optB88-vdW//r²SCAN+rVV10 run on amorphous SiO2 with 4.1 OH per nm², reaction AlH3(NMe3) → AlH3* + NMe3 (AlH3(NMe3) = trihydrido(trimethylamine)aluminium) at a full inhibitor layer of (dimethylamino)trimethylsilane (bound by SiMe3(NMe2) + H* → SiC3H9* + C2H7N; 2.8 per nm²), less one molecule per cell,, 1.45 nm² cell (remark: not checked against measurements; from a constrained structure, not a true saddle; one patch of a glass that a learned potential made; the products lie above the transition state; the slab has a lower form) finished: ΔE‡ relative to the separated reactants = -0.27 eV, increase in TS energy caused by the inhibitor, relative to the uninhibited surface, each at its best site = 0.24 eV
r²SCAN+rVV10 run on bare Ru(0001) surface, reaction [C4H9S]* + AlEt3 → Et* + [C4H9S]AlEt2 (AlEt3 = triethylaluminium) at a full inhibitor layer of butanethiol (bound by BuSH → C4H9S* + ½ H2; 5.7 per nm²), surface cell area 1.57 nm² (remark: not checked against measurements; from a constrained structure, not a true saddle) finished: ΔE‡ relative to the separated reactants = 2.72 eV, activation barrier relative to the adsorbed state = 3.27 eV
rev-vdW-DF2//r²SCAN+rVV10 run on pristine (100) surface of TiN, reaction Mo(CO)6 → Mo(CO)5* + CO* at a full inhibitor layer of butanal (bound by butanal → C4H7O* + ½ H2; 5.6 per nm²), less one molecule per cell,, surface cell area 1.78 nm² (remark: not checked against measurements; other bonds change too; the inhibitors move aside, over an unknown barrier) finished: ΔE‡ relative to the separated reactants = 1.55 eV, activation barrier relative to the adsorbed state = 1.89 eV, increase in TS energy caused by the inhibitor, relative to the uninhibited surface, each at its best site = 2.12 eV, ΔE, separated reactants → adsorbed products = 0.80 eV
rev-vdW-DF2//r²SCAN+rVV10 run on Cu2O(100) with 5.6 bridging OH per nm² (a model of copper's native oxide), carrying the product of O-H* + Ru(dmpd)2 → O-Ru(dmpd)* + Hdmpd, reaction Ru(dmpd)* + H2 → RuH* + Hdmpd, surface cell area 1.43 nm² (remark: not checked against measurements; a spin crossing wasn't calculated; the precursor's own reaction is doubtful; the reference surface relaxed to a lower form) finished: ΔE‡ relative to the separated reactants = 0.06 eV